HSE06-D3(BJ)//r²SCAN+rVV10 with a ωB97M-V cluster correction gives the etch step (*Ge)2(*GeH)GeCl + H2O(g) → (*Ge)2GeCl(OH) + *GeH2 (H2O breaking the Ge-Ge dimer bond) on Ge(100)-2×1 with the dangling bond of every dimer atom saturated by one H (1.28 nm² cell) (remark: r2SCAN+rVV10 missed its lab check on barriers) an activation barrier (from the adsorbed state) of 1.34 eV, a transition-state energy (relative to the separated reactants) of 1.07 eV and a reverse barrier of 1.20 eV.